Computed values

We ran r²SCAN+rVV10 on the reaction Si-C + HF → Si-F + H-C of one molecule with one Si-C bond in hydrogenated amorphous silicon carbide (SiC:H) with 42% H (modelled as Si40C44H60) (at one 1.92 Å bond picked as typical, with the attacked Si bonded to 4 C, and the leaving C to 2 H and 2 Si at angles of 103°, 109° and 120° to the bond, in the product) (remark: the glass is a bond-switching model) and found that its Bader effective charge of the Si being attacked is 2.85 e, its AIM charge on the departing carbon atom is -0.62 e, its atoms-in-molecules (AIM) net charge of the molecule's fluorine is -0.88 e and its Bader charge q(H) of the transferred atom is -0.02 e.

When gaseous MeCpH (name: 1-methylcyclopentadiene) is calculated with binary-encounter-Bethe (BEB) theory on Hartree-Fock orbitals with an ωB97M-V threshold (remark: not checked against measurements), the σ_ion (total, electron impact, 10 eV) is 0.451 Å², the σ_ion (total, electron impact, 12 eV) is 0.996 Å², the σ_ion (total, electron impact, 15 eV) is 2.15 Å², the σ_ion (total, electron impact, 20 eV) is 5.00 Å², the σ_ion (total, electron impact, 30 eV) is 9.41 Å² and the σ_ion (total, electron impact, 50 eV) is 13.1 Å².